Simulation summary

hexagonal Rh<sub>6</sub>YSi<sub>4</sub> (P-6m2)
functional: r2SCAN meta-GGA
minimum Rh–Si interatomic distance: 2.41 Å
minimum Y–Rh interatomic distance: 3.05 Å

tetragonal Zn<sub>2</sub>Mg<sub>6</sub>Sr (P4/mmm)
functional: r2SCAN meta-GGA
NN Zn–Zn separation: 2.52 Å
minimum Mg–Zn interatomic distance: 2.81 Å
NN Mg–Mg separation: 3.17 Å
minimum Sr–Zn interatomic distance: 3.44 Å